Formula	Symmetry	System	Theory	Remark	Result
RbLi2CrO4	I-42m, #121	magnetic ordering: ferromagnetic	LDA+U	-	net magnetization 0.12 μB/atom
Cu2GeS3	Imm2, #44	+0.5% isotropic strain within the (001) plane	PET-OMat-S (machine-learned potential)	-	V/N 18.9 Å^3/atom
Ta2Co3NiSi4	C222, #21	-	HSE06 hybrid DFT	doubtful: the cell isn't fully relaxed	electronic DOS in a window of about ±0.2 eV centered on the Fermi energy 0.163 states/eV per atom; spin polarisation of the electronic states near the Fermi level 16.06 %; maximum spin magnetic moment on a single atom 1.314 μ_B
VMo2TaS8	P3m1, #156	-	HSE06 hybrid DFT	-	net magnetization 0.08 μB/atom
C15b MgLaNi4	-	-	DFT-LDA	-	electronic DOS in a window of about ±0.2 eV centered on the Fermi energy 0.971 states/eV per atom
BaAg2HfTeS2Se	P1, #1	-	DFT-LDA	-	calculated electronic band gap 1.52 eV
Ir3PtNi2	P3m1, #156	-	HISS	-	net magnetization 0.47 μB/atom
Zr2VFe3	R-3m, #166	up-up-down spin configuration	PBEsol+SOC	-	electronic DOS in a window of about ±0.2 eV centered on the Fermi energy 1.150 states/eV per atom; maximum spin magnetic moment on a single atom 0.001 μ_B; energy referenced to the calculation started from parallel spins 20.50 meV per Fe atom
LiTiRhSn	F-43m, #216	using the LiZrRhSn cell parameters	M06-SX	-	calculated minimum vertical band gap 2.140 eV; harmonic average of the effective mass of holes over crystal directions 0.774 m_0
PbTl2MoWO8	R3m, #160	-	r2SCAN meta-GGA	doubtful	harmonic average of the effective mass of holes over crystal directions 1.672 m_0
Ni2CoCuIn8	P422, #89	-	HSE06 hybrid DFT	-	E_form -0.04 eV atom⁻¹
SrC2	P-1, #2	using the CaC2 cell parameters	DFT (PBEsol)	-	avg. NN distance r_NN 1.685 Å; average Sr-site bond length (10 nearest neighbors) 2.736 Å